Calculations on cubic InAg4Ba (space group F-43m) with r²SCAN yield an average atomic basin volume of barium from Bader analysis of 24.4 Å3, an average atomic basin volume of silver from Bader analysis of 21.1 Å3 and an average atomic basin volume of indium from Bader analysis of 27.2 Å3.
Calculations on Mg2Co2In (space group Immm) with r²SCAN yield a free-carrier plasma frequency of 3.56 eV, a √⟨v_F²⟩ of 5.25 ×10⁵ m/s, a bulk resistivity × electron mean free path of 22.6 ×10⁻¹⁶ Ω m², a lowest Drude plasma frequency of 1.20 eV, a maximum plasma frequency of 5.36 eV and a best-axis ρλ of 10.5 ×10⁻¹⁶ Ω m².
As measured, V2S3 (phase not stated) has a density of 4.7 g/cm³ (specific gravity). Calculations on monoclinic V2S3 (space group P2_1/m) with r²SCAN yield a rigidity modulus of 49.4 GPa, a tensile modulus of 121 GPa, a Poisson's ratio ν of 0.23, a mass density of 3.81 g/cm³, a bulk modulus of 73.2 GPa and a Ranganathan–Ostoja-Starzewski anisotropy index of 0.32.
With r²SCAN, we obtain for orthorhombic Pt2MgSc3 (space group Pmc2_1) a ρλ along the worst axis of 28.7 ×10⁻¹⁶ Ω m².
Calculations on monoclinic Pa2CuLi2S6 (space group C2/m) with r²SCAN yield a me* of 7.90 m_0.
Calculations on triclinic Mn3OF8 (space group P-1) with r2SCAN+U shifted to the HSE06 gap yield a calculated blueshift of the absorption onset from the bandgap of 0.06 eV, a direct-transition absorption onset at α = 10 × 10⁴ cm⁻¹ of 2.94 eV, a direct-transition absorption coefficient α(589 nm) of 4.0 per μm and a photovoltaic efficiency limit of a 0.5 μm film from direct optical transitions of 20.4 %.
Calculations on orthorhombic Al3Sr3Si2 (space group Cmcm) with r²SCAN yield an electric field gradient (EFG) Vzz at silicon nuclei of 1.18 ×10²¹ V/m² and a quadrupole asymmetry parameter for silicon of 0.67.
With r²SCAN, we obtain for orthorhombic Nb3ZrC4 (space group Cmmm) a bulk elastic modulus of 291 GPa.
With r²SCAN, we obtain for rhombohedral CmCoH6 (space group R-3m) a total moment μ_tot of 7 μB per formula unit and a magnetization of 1.32 T.
With r²SCAN, we obtain for monoclinic Zn2Zr6Mg (space group C2/m) an ε2^inter(0.5 eV) of 91, an ε2^inter(0.75 eV) of 65, an ε2^inter(1 eV) of 43, an ε2^inter(1.25 eV) of 35, an ε2^inter(1.5 eV) of 28 and an ε2^inter(2 eV) of 23.
Calculations on monoclinic NaCSO3Cl3·H2O (space group P2_1/c) with r2SCAN+rVV10 yield a C46 of -3.0 GPa.
Calculations on orthorhombic KGe2N3 (space group Cmc2_1) with r2SCAN + SOC yield a hole-band spin splitting of 0.00 meV and a conduction-band spin splitting of 0.00 meV.
With r2SCAN+rVV10, we obtain for C4H4O6Pb (space group P212121) an enthalpy of formation of -0.94 eV per atom.
With r²SCAN, we obtain for InSnF6 (space group Fm-3m) a colour parameter L* of 44, an a* value of -7, a b* value of 19 and a CIE 1976 a,b chroma of 20.
Calculations on monoclinic C5H4NBr3 (space group C2/m) with r2SCAN+rVV10 yield a number of electrons in occupied 4p states per Br atom of 5.2 and an occupied Br 4p band center relative to the valence band maximum of -1.96 eV.
Calculations on triclinic C14H13CoNO7 (space group P-1) with r2SCAN+rVV10 yield a Co quadrupolar coupling constant CQ (absolute value) of 109 MHz and a highest zero-field quadrupole resonance frequency of the Co nuclei of 22.0 MHz.